With DFT (r2SCAN), we obtain for interstitial lithium at the 30° Shockley partial with an arsenic core in cubic GaAs [F-43m] (Burgers vector 1/6⟨112⟩, line along ⟨110⟩, glide plane (111), core structure: glide set, with its core atoms paired along the line, one defect per 16.0 Å of line) a nearest-neighbor distance of Li at the dislocation core, charge state -1 of 2.65 Å, a Löwdin Q(Li), core site, charge state -1 of 0.76 e, a core-centre distance of the minimum-energy site, charge -1 of 1.3 Å and an excess Voronoi volume of its most stable site in the clean dislocation core, for charge state -1 of 3.1 %.
Calculations on lithium interstitial at the P-core Lomer edge dislocation in cubic GaP [F-43m] (Burgers vector 1/2⟨110⟩, line along ⟨110⟩, glide plane (001), core structure: 5/7 ring, one defect per 15.4 Å of line) with DFT (r2SCAN) (remark: the crystal between the cell's cores is strongly sheared) yield a nearest-neighbour distance of Li in the bulk, charge state +1 of 2.39 Å and a Löwdin charge of Li in the bulk, charge state +1 of 0.77 e.